transition-state theory on optB88-vdW//r2SCAN+rVV10 gives the reaction HfCp2Cl2 → Hf(C5H5)2Cl* + Cl* (HfCp2Cl2 = dichlorobis(cyclopentadienyl)hafnium) at a full inhibitor layer of acetic acid (bound by AcOH → C2H3O2* + ½ H2; 7.4 per nm²) on clean tungsten (110) surface (1.48 nm² supercell, gas pressure 10 Pa) (remark: not checked against measurements; from a constrained structure, not a true saddle; the final products' energy is unknown; with estimated vibrations) a log10(r_net / s⁻¹) per site at 150 °C, competing reactions neglected of -68.3, a log10(r_net / s⁻¹) per site at 250 °C, competing reactions neglected of -55.6 and a log10(r_net / s⁻¹) per site at 350 °C, competing reactions neglected of -47.0.